Hᵢ× in ZnSb₂Te in R3m, No. 160 (28-atom cell) was studied in r²SCAN+D3(BJ), where its largest shift of a host atom equals 0.547 Å.
Within PBEsol, the (100) surface of PdNi4 in I4/mmm (8.9 Å film) is found to have a density of states within about 0.2 eV of the Fermi level of 1.759 states/eV per atom, a spin polarisation near the Fermi level of -78.61 % and a largest spin moment on one atom of 0.823 μB.
Within HSE06, the (110) surface of Pd-Ni-Al compound PdNi₂Al₃ in P4/mmm, No. 123 (4.1 Å film) is found to have a theoretical band gap of 0.00 eV.
Cu₂CdGeSSe₃ in Cm, No. 8 was studied in HSEsol, where its theoretical smallest direct gap equals 0.989 eV.